1. amorphous InGaZnO4 of low density (4.75 g/cm³), In atom (neighbours O at 2.09, 2.09, 2.14, 2.16 and 2.52 Å; nearest metal Ga at 3.12 Å; 2.36 Å from the defect) at an O vacancy holding one H (charge 0; as H on metal; the missing O was bonded to 2 In and 1 Ga; nearest metals Ga at 1.8 Å, In at 2.2 Å, In at 2.4 Å, Ga at 3.3 Å and Zn at 3.3 Å): r2SCAN meta-GGA (remark: a learned potential made the glass; it may ionize in a larger cell; this form is never the stable one in HSE06) spin-up minus spin-down s-electron count in the atomic PAW sphere 0.027 electrons, p spin population ρp inside the atom's PAW sphere 0.008 electrons, spin-up minus spin-down d occupation in the atom's PAW sphere 0.002 electrons
2. amorphous In-Zn-O with In:Zn = 1:3, Zn atom (neighbours O at 1.98, 2.00, 2.02 and 2.04 Å; H at 1.77 Å; nearest metal Zn at 3.00 Å; 1.77 Å from the defect) at an O vacancy holding two H (charge +1; as two H on metals; the missing O was bonded to 4 Zn; nearest metals Zn at 1.7 Å, Zn at 2.0 Å, Zn at 2.5 Å, Zn at 3.2 Å and Zn at 3.5 Å): HSE06 on r²SCAN geometries (remark: a learned potential made the glass; the structure isn't a minimum in HSE06; this form is never the stable one in HSE06) spin-up minus spin-down s-electron count in the atomic PAW sphere -0.015 electrons, p spin population ρp inside the atom's PAW sphere -0.013 electrons, spin-up minus spin-down d occupation in the atom's PAW sphere 0.075 electrons
3. amorphous In-Ga-Zn oxide (In:Ga:Zn = 1:1:2), Ga atom (neighbours O at 1.82, 1.86 and 1.86 Å; nearest metal Zn at 2.88 Å; 1.59 Å from the defect) with the most spin in its sphere at an O vacancy (charge +1; the missing O was bonded to 1 Ga and 3 Zn; nearest metals Ga at 1.6 Å, Zn at 2.0 Å, Zn at 2.1 Å, Zn at 2.3 Å and Zn at 3.3 Å): r2SCAN meta-GGA (remark: a learned potential made the glass; this form is never the stable one in HSE06) spin-up minus spin-down s-electron count in the atomic PAW sphere 0.062 electrons, p spin population ρp inside the atom's PAW sphere 0.090 electrons, spin-up minus spin-down d occupation in the atom's PAW sphere 0.011 electrons
4. amorphous In-Ga-Zn oxide (In:Ga:Zn = 1:2:1), Ga atom (neighbours O at 1.81, 1.84, 1.85 and 1.87 Å; nearest metal Zn at 3.07 Å; 2.66 Å from the defect) at interstitial H (charge 0; as H on metal; nearest metals Ga at 1.7 Å, Ga at 2.7 Å, In at 2.9 Å, Ga at 3.0 Å and Ga at 3.1 Å): LAK on r²SCAN geometries (remark: a learned potential made the glass; this form is never the stable one in HSE06) spin-up minus spin-down s-electron count in the atomic PAW sphere -0.002 electrons, p spin population ρp inside the atom's PAW sphere -0.004 electrons, spin-up minus spin-down d occupation in the atom's PAW sphere 0.001 electrons
5. In2O3 in the amorphous phase, In atom (neighbours O at 2.04, 2.14, 2.15 and 2.16 Å; nearest metal In at 3.21 Å; 2.18 Å from the defect) at an O vacancy (charge +1; the missing O was bonded to 4 In; nearest metals In at 2.0 Å, In at 2.2 Å, In at 2.3 Å, In at 2.7 Å and In at 3.4 Å): r2SCAN meta-GGA (remark: a learned potential made the glass; it may ionize in a larger cell; this form is never the stable one in HSE06) spin-up minus spin-down s-electron count in the atomic PAW sphere 0.029 electrons, p spin population ρp inside the atom's PAW sphere 0.024 electrons, spin-up minus spin-down d occupation in the atom's PAW sphere 0.007 electrons
6. amorphous Ga-Zn-O with Ga:Zn = 1:5, O atom (neighbours Ga at 1.82 Å (which has 3 O), Zn at 1.93 Å (4 O), Zn at 2.09 Å (4 O); 2.88 Å from the defect) at an O vacancy (charge +1; the missing O was bonded to 1 Ga and 3 Zn; nearest metals Ga at 1.7 Å, Zn at 1.9 Å, Zn at 2.2 Å, Zn at 2.7 Å and Zn at 3.3 Å): r2SCAN meta-GGA (remark: a learned potential made the glass; the structure isn't a minimum in HSE06; this form is never the stable one in HSE06) spin-up minus spin-down s-electron count in the atomic PAW sphere 0.003 electrons, p spin population ρp inside the atom's PAW sphere 0.076 electrons
7. amorphous Ga2O3, Ga atom (neighbours O at 1.82, 1.86 and 1.90 Å; nearest metal Ga at 2.94 Å; 4.78 Å from the defect) with the most spin in its sphere at an O vacancy holding one H (charge 0; as H on metal; the missing O was bonded to 3 Ga; nearest metals Ga at 1.8 Å, Ga at 1.8 Å, Ga at 1.9 Å, Ga at 3.1 Å and Ga at 3.7 Å): LAK on r²SCAN geometries (remark: a learned potential made the glass; this form is never the stable one in HSE06) spin-up minus spin-down s-electron count in the atomic PAW sphere 0.128 electrons, p spin population ρp inside the atom's PAW sphere 0.118 electrons, spin-up minus spin-down d occupation in the atom's PAW sphere 0.007 electrons
8. amorphous In-Zn-O with In:Zn = 1:2, In atom (neighbours O at 2.06, 2.13, 2.14, 2.19 and 2.20 Å; nearest metal Zn at 2.92 Å; 3.22 Å from the defect) at an O vacancy (charge +1; the missing O was bonded to 1 In and 3 Zn; nearest metals Zn at 1.7 Å, In at 1.8 Å, Zn at 2.2 Å, Zn at 2.7 Å and In at 3.2 Å): HSE06 on r²SCAN geometries (remark: a learned potential made the glass; it may ionize in a larger cell; this form is never the stable one in HSE06) spin-up minus spin-down s-electron count in the atomic PAW sphere 0.006 electrons, p spin population ρp inside the atom's PAW sphere 0.003 electrons, spin-up minus spin-down d occupation in the atom's PAW sphere 0.000 electrons
9. amorphous indium gallium zinc oxide with an atomic ratio of In:Ga:Zn = 5:1:6, Zn atom (neighbours O at 1.97, 2.02, 2.02 and 2.05 Å; H at 1.78 Å; nearest metal Zn at 2.76 Å; 1.78 Å from the defect) at interstitial H (charge 0; as H on metal; nearest metals Zn at 1.8 Å, Zn at 1.9 Å, In at 2.1 Å, Zn at 2.1 Å and In at 3.2 Å): LAK on r²SCAN geometries (remark: a learned potential made the glass; the structure isn't a minimum in HSE06; this form is never the stable one in HSE06) spin-up minus spin-down s-electron count in the atomic PAW sphere -0.006 electrons, p spin population ρp inside the atom's PAW sphere -0.004 electrons, spin-up minus spin-down d occupation in the atom's PAW sphere 0.059 electrons
10. amorphous In-Ga-O with In:Ga = 1:2, O atom (neighbours Ga at 1.84 Å (which has 3 O), Ga at 1.89 Å (5 O), Ga at 1.90 Å (4 O); 2.74 Å from the defect) at an O vacancy (charge +1; the missing O was bonded to 2 In and 2 Ga; nearest metals Ga at 1.8 Å, In at 2.1 Å, In at 2.2 Å, Ga at 2.5 Å and Ga at 3.8 Å): HSE06 on r²SCAN geometries (remark: a learned potential made the glass; this form is never the stable one in HSE06) spin-up minus spin-down s-electron count in the atomic PAW sphere 0.007 electrons, p spin population ρp inside the atom's PAW sphere 0.051 electrons
11. amorphous Ga-Zn-O with Ga:Zn = 1:1, Ga atom (neighbours O at 1.84, 1.86 and 1.91 Å; H at 1.61 Å; nearest metal Ga at 2.86 Å; 1.55 Å from the defect) at an O vacancy holding one H (charge 0; as H on metal; the missing O was bonded to 2 Ga and 1 Zn; nearest metals Ga at 1.6 Å, Ga at 2.0 Å, Zn at 2.2 Å, Ga at 3.3 Å and Ga at 3.5 Å): HSE06 on r²SCAN geometries (remark: a learned potential made the glass; it may ionize in a larger cell; this form is never the stable one in HSE06) spin-up minus spin-down s-electron count in the atomic PAW sphere -0.005 electrons, p spin population ρp inside the atom's PAW sphere 0.001 electrons, spin-up minus spin-down d occupation in the atom's PAW sphere 0.014 electrons
12. amorphous indium gallium zinc oxide with an atomic ratio of In:Ga:Zn = 5:1:3, O atom (neighbours Ga at 1.82 Å (which has 3 O), Zn at 2.01 Å (5 O), Zn at 2.02 Å (5 O), In at 2.40 Å (6 O); 2.68 Å from the defect) at an O vacancy (charge +1; the missing O was bonded to 2 In, 1 Ga and 1 Zn; nearest metals Ga at 1.8 Å, Zn at 2.0 Å, In at 2.5 Å, In at 3.0 Å and Ga at 3.5 Å): LAK on r²SCAN geometries (remark: a learned potential made the glass; this form is never the stable one in HSE06) spin-up minus spin-down s-electron count in the atomic PAW sphere 0.003 electrons, p spin population ρp inside the atom's PAW sphere 0.060 electrons